bcc K (under biaxial strain of -2.4% in the (110) plane) was studied in PBEsol, where its bulk resistivity at room temperature equals 5 micro-ohm cm. As measured, unstrained K (Im-3m) has a resistivity of 6.15 μΩ cm (273 K).

InGaNSb [R3m, no. 160] was studied in MACE-MPA-0 (machine-learned potential), where its mean atomic volume equals 22 Å³/atom.